Relaxed structures from a DFT study of the reaction SiH3CH3* → SiH2CH3* + H* on Si-terminated TaSi2(10-12) precovered with 7.9 Br per nm²

They can include metastable forms and reference structures, such as a clean host or a free molecule. Learned potentials proposed many of the starting structures, and made any amorphous part.

A slab (Br12Si60Ta27), relaxed in rev-vdW-DF2 with the first 45 atoms held:
99
Lattice="14.3049 0 0 -4.6427 10.6756 0 0 0 27.5" pbc="T T F"
Si 10.787 1.638 6
Si 6.519 2.264 6.038
Si -0.298 5.197 6
Si 9.74 5.822 6.038
Si 2.923 8.755 6
Si -1.344 9.381 6.038
Si 13.721 0.529 6.488
Si 2.636 4.087 6.488
Si 5.857 7.646 6.488
Ta 8.317 0.564 6.88
Si 4.068 1.101 6.86
Ta 11.538 4.123 6.88
Si 7.289 4.66 6.86
Ta 0.454 7.681 6.88
Si 10.509 8.218 6.86
Ta 0.257 3.004 7.31
Ta 3.478 6.563 7.31
Ta 6.698 10.121 7.31
Ta 1.67 0.107 7.74
Ta 4.891 3.665 7.74
Ta 8.112 7.224 7.74
Si 9.069 3.049 7.759
Si -2.015 6.607 7.759
Si 1.205 10.166 7.759
Si 12.182 1.921 8.132
Si 1.098 5.48 8.132
Si 4.319 9.038 8.132
Si 6.761 2.045 8.581
Si 2.493 2.671 8.62
Si 9.981 5.604 8.581
Si 5.714 6.229 8.62
Si -1.103 9.162 8.581
Si 8.935 9.788 8.62
Si 9.695 0.936 9.069
Si -1.389 4.494 9.069
Si 1.831 8.053 9.069
Si 0.042 1.508 9.442
Si 3.263 5.067 9.442
Si 6.483 8.625 9.442
Ta 4.291 0.971 9.461
Ta 7.512 4.53 9.461
Ta 10.733 8.088 9.461
Ta 10.536 3.411 9.891
Ta -0.548 6.97 9.891
Ta 2.672 10.528 9.891
Ta 0.858 4.048 10.234
Ta 11.946 0.52 10.299
Si 5.054 3.472 10.305
Si 8.264 7 10.319
Ta 4.096 7.617 10.321
Si -2.785 10.584 10.36
Si 8.18 2.327 10.685
Si 11.381 5.875 10.675
Si 0.295 9.43 10.696
Si 2.737 2.466 11.113
Si 9.122 9.561 11.214
Si 4.913 10.221 11.152
Si 12.771 3.076 11.327
Si 5.892 5.997 11.284
Si 1.678 6.623 11.275
Si 5.69 1.351 11.696
Si 8.845 4.897 11.736
Si -2.181 8.477 11.788
Ta 3.495 4.912 11.962
Ta 6.727 8.546 11.959
Ta 0.34 1.45 12.076
Si 10.355 1.96 12.111
Si 2.447 9.015 12.066
Si -0.82 5.497 12.182
Ta 6.551 3.743 12.395
Ta 9.767 7.321 12.383
Ta 3.281 0.307 12.562
Ta 7.971 0.851 12.822
Si 1.09 4.309 12.798
Ta 11.072 4.454 12.797
Si 11.976 0.356 12.92
Ta 0.081 7.994 12.879
Si 4.425 7.964 12.917
Si 4.22 2.737 13.187
Si -3.744 9.876 13.167
Si 7.416 6.304 13.254
Si 0.972 10.327 13.475
Si 8.891 3.237 13.624
Si -2.298 6.716 13.736
Si 5.28 10.059 13.84
Si 1.939 2.424 13.948
Br 3.872 6.194 14.324
Si 13.407 1.538 14.355
Br 9.342 8.622 14.734
Br 5.618 3.354 15.023
Br 12.297 3.511 15.014
Br -1.91 10.213 15.124
Br 0.86 7.515 15.205
Br 6.909 0.26 15.303
Br 7.372 6.184 15.553
Br -2.393 6.703 16.037
Br 5.601 9.584 16.046
Br 1.945 3.038 16.119
Br 13.524 0.734 16.46
